crystal, case, functional, remark, result
reaction Ni(acac)2(g) + SiH3CH3(g) → NiSi(s) + 2 Hacac(g) + 1/5 CH2CCHCCH(g) + 8/5 H2(g), "Hacac: acetylacetone (enol), acac: acetylacetonate", rev-vdW-DF2, "this method missed its lab check, putting depositions too far uphill", ΔEel for the reaction -0.13 eV; reaction free energy at 200 °C with each gas at 1 bar -1.47 eV; reaction free energy at 300 °C with each gas at 1 bar -1.72 eV; reaction free energy at 400 °C with each gas at 1 bar -1.96 eV
reaction Co(iPr-amd)2(g) + 8 O3(g) → Co(s) + 12 CO2(g) + 4 HCN(g) + 15 H2(g), "iPr-amd: N,N'-diisopropylacetamidinate", r²SCAN+rVV10//rev-vdW-DF2, "this method missed its lab check, putting depositions too far uphill", ΔEel for the reaction -48.39 eV; reaction free energy at 200 °C with each gas at 1 bar -65.26 eV; reaction free energy at 300 °C with each gas at 1 bar -68.16 eV; reaction free energy at 400 °C with each gas at 1 bar -71.08 eV
the reaction 3 MoBr4(g) + 13 SiCl4(g) + 8 H2(g) → Mo3Si(s) + 12 SiBrCl3(g) + 16 HCl(g), -, RPBE//rev-vdW-DF2, "this method missed its lab check, putting depositions too far uphill", ΔEel for the reaction 5.07 eV; reaction free energy at 200 °C with each gas at 1 bar 1.81 eV; reaction free energy at 300 °C with each gas at 1 bar 1.12 eV; reaction free energy at 400 °C with each gas at 1 bar 0.43 eV
the reaction Sc(acac)3(g) + SiH2I2(g) → ScSi(s) + 9/2 C2H2(g) + 6 CO(g) + 7 H2(g) + 2 I(g), acac: acetylacetonate, r²SCAN+rVV10//rev-vdW-DF2, "this method missed its lab check, putting depositions too far uphill", ΔEel for the reaction 30.28 eV; reaction free energy at 200 °C with each gas at 1 bar 16.35 eV; reaction free energy at 300 °C with each gas at 1 bar 13.89 eV; reaction free energy at 400 °C with each gas at 1 bar 11.42 eV
reaction Co(CH2CHCH2)(CO)3(g) + 2 SiH2I2(g) → CoSi2(s) + 3/2 C2H2(g) + 3 CO(g) + 3 H2(g) + 2 I2(g), -, optB88-vdW//rev-vdW-DF2, "this method missed its lab check, putting depositions too far uphill", ΔEel for the reaction 6.98 eV; reaction free energy at 200 °C with each gas at 1 bar 2.47 eV; reaction free energy at 300 °C with each gas at 1 bar 1.65 eV; reaction free energy at 400 °C with each gas at 1 bar 0.83 eV
reaction Rh(hfac)(CO)2(g) + 3/8 Al(CH3)3(g) → Rh(s) + 3/8 Al(hfac)(CH3)2(g) + 1/2 Hhfac(g) + 3/8 CH2CF2(g) + 9/4 CO(g), "Hhfac: hexafluoroacetylacetone (enol), hfac: hexafluoroacetylacetonate", rev-vdW-DF2, "this method missed its lab check, putting depositions too far uphill", ΔEel for the reaction 1.06 eV; reaction free energy at 200 °C with each gas at 1 bar -0.56 eV; reaction free energy at 300 °C with each gas at 1 bar -0.87 eV; reaction free energy at 400 °C with each gas at 1 bar -1.18 eV
reaction Ru(Me-amd)2(CO)2(g) → Ru(s) + 2 CH3CHNCH3(g) + CH2NH(g) + HCN(g) + 2 CO(g), "Me-amd: N,N'-dimethylacetamidinate", optB88-vdW//rev-vdW-DF2, "this method missed its lab check, putting depositions too far uphill", ΔEel for the reaction 4.84 eV; reaction free energy at 200 °C with each gas at 1 bar 0.77 eV; reaction free energy at 300 °C with each gas at 1 bar 0.01 eV; reaction free energy at 400 °C with each gas at 1 bar -0.74 eV
platinum film growth reaction PtF6(g) + 3 HCOOH(g) → Pt(s) + 3 CO2(g) + 6 HF(g), -, r²SCAN+rVV10//rev-vdW-DF2, "this method missed its lab check, putting depositions too far uphill", ΔEel for the reaction -8.57 eV; reaction free energy at 200 °C with each gas at 1 bar -11.83 eV; reaction free energy at 300 °C with each gas at 1 bar -12.47 eV; reaction free energy at 400 °C with each gas at 1 bar -13.12 eV
reaction Ti(N(CH3)2)4(g) + 2 SiH3CH3(g) → TiSi2(s) + 2 HN(CH3)2(g) + 2 CH3NCH2(g) + 2 H2(g) + 2 CH4(g), -, r²SCAN+rVV10//rev-vdW-DF2, "this method missed its lab check, putting depositions too far uphill", ΔEel for the reaction 1.98 eV; reaction free energy at 200 °C with each gas at 1 bar -1.14 eV; reaction free energy at 300 °C with each gas at 1 bar -1.76 eV; reaction free energy at 400 °C with each gas at 1 bar -2.37 eV
reaction 1/2 [Al(N(CH3)2)3]2(g) + 1/3 [CuCl]3(g) → Cu(s) + Al(N(CH3)2)2Cl(g) + 1/2 HN(CH3)2(g) + 1/2 CH3NCH2(g), -, r²SCAN+rVV10//rev-vdW-DF2, "this method missed its lab check, putting depositions too far uphill", ΔEel for the reaction 0.43 eV; reaction free energy at 200 °C with each gas at 1 bar -0.65 eV; reaction free energy at 300 °C with each gas at 1 bar -0.87 eV; reaction free energy at 400 °C with each gas at 1 bar -1.08 eV
reaction 3/2 [RhCl(CO)2]2(g) + 11/2 SiH4(g) → Rh3Si4(s) + 3/2 SiCl2(g) + 6 CO(g) + 11 H2(g), -, rev-vdW-DF2, "this method missed its lab check, putting depositions too far uphill", ΔEel for the reaction -0.96 eV
reaction TiCl4(g) + 7/4 N2H4(g) → TiN(s) + 3/4 N2(g) + 4 HCl(g) + NH3(g), -, optB88-vdW//rev-vdW-DF2, "this method missed its lab check, putting depositions too far uphill", ΔEel for the reaction -0.16 eV; reaction free energy at 200 °C with each gas at 1 bar -2.48 eV; reaction free energy at 300 °C with each gas at 1 bar -2.86 eV; reaction free energy at 400 °C with each gas at 1 bar -3.24 eV
overall reaction W(CO)6(g) + 6 HCOOH(g) → W(s) + 6 CO2(g) + 6 CO(g) + 6 H2(g), -, RPBE//rev-vdW-DF2, "this method missed its lab check, putting depositions too far uphill", ΔEel for the reaction 3.71 eV; reaction free energy at 200 °C with each gas at 1 bar -4.34 eV; reaction free energy at 300 °C with each gas at 1 bar -5.71 eV; reaction free energy at 400 °C with each gas at 1 bar -7.08 eV
reaction 1/2 [RuF5]2(g) + 7/4 Si2H6(g) → RuSi(s) + 5/2 SiH2F2(g) + 11/4 H2(g), -, RPBE//rev-vdW-DF2, "this method missed its lab check, putting depositions too far uphill", ΔEel for the reaction -10.51 eV; reaction free energy at 200 °C with each gas at 1 bar -12.25 eV; reaction free energy at 300 °C with each gas at 1 bar -12.59 eV; reaction free energy at 400 °C with each gas at 1 bar -12.93 eV
reaction Pt(CH2CHCH2)2(g) + SiH3N(CH3)2(g) → PtSi(s) + 2 CH3CHCH2(g) + CH3NCH2(g) + H2(g), -, optB88-vdW//rev-vdW-DF2, "this method missed its lab check, putting depositions too far uphill", ΔEel for the reaction -1.85 eV; reaction free energy at 200 °C with each gas at 1 bar -3.36 eV; reaction free energy at 300 °C with each gas at 1 bar -3.66 eV; reaction free energy at 400 °C with each gas at 1 bar -3.96 eV
reaction MoCp(CO)2(NO)(g) + 29/10 CH3OH(g) → Mo(s) + 4/5 CpH(g) + 59/10 HCHO(g) + 1/2 N2(g), -, RPBE//rev-vdW-DF2, "this method missed its lab check, putting depositions too far uphill", ΔEel for the reaction 3.76 eV; reaction free energy at 200 °C with each gas at 1 bar 0.92 eV; reaction free energy at 300 °C with each gas at 1 bar 0.44 eV; reaction free energy at 400 °C with each gas at 1 bar -0.04 eV